We ran PET-OMAD-S (machine-learned potential) on monoclinic Y$_3$Sc$_4$N$_7$ [C2/m, monoclinic] (ordered, space group C2/m, 43% unlike pairs) and found that its energy difference ΔE with respect to the C2/m arrangement having 48% dissimilar-atom pairs is -0.867 meV per atom.